DFT results

Ba2LaWO6 [C2/m, #12] by r2SCAN+U -> average on-site force constant of Ba 85 N/m, average on-site force constant of La 218 N/m, average on-site force constant of W 487 N/m, average on-site force constant of O 149 N/m